First-principles data

Task: estimate the PBEsol+DMFT at 600 K with a fixed double counting, paramagnetic result for V₆SnSb in #200.
Answer: paramagnet's gap by DMFT 0.0 eV, mass enhancement by DMFT 1.30, electronic heat capacity coefficient γ by DMFT, per formula unit 24.2 mJ/(mol K²), largest instantaneous local moment along one axis by DMFT 1.92 μB and paramagnet's largest lasting local moment along one axis by DMFT 0.20 μB

Q: What does PBEsol+DMFT at 300 K with a fixed double counting, paramagnetic give for Ca8La4Ni3Ti6N18 in C2/m (double counting: fixed, bands: pbesol, kelvin: 300)?
A: The paramagnet's gap by DMFT is 0.0 eV, the mass enhancement by DMFT is 3.09, the electronic heat capacity coefficient γ by DMFT, per formula unit is 108.8 mJ/(mol K²), the paramagnet's largest lasting local moment along one axis by DMFT is 0.61 μB and the largest instantaneous local moment along one axis by DMFT is 1.13 μB.